DFT results

ZrTe (P-6m2, hexagonal), r2SCAN-optimized geometry by r2SCAN + Boltzmann transport with a constant mean free path (remark: this method missed its lab check; its Fermi surface is small, so slight doping could change this greatly; a component's sign depends on the scattering that is assumed) => ordinary R_H (B ∥ a, B → 0, 295 K) 156 ×10⁻¹⁰ m³/C, low-field ordinary Hall coefficient R_H at 295 K for B ∥ c -2.28 ×10⁻¹⁰ m³/C, direction-averaged ordinary low-field Hall coefficient R_H at 295 K (negative for electrons) 103 ×10⁻¹⁰ m³/C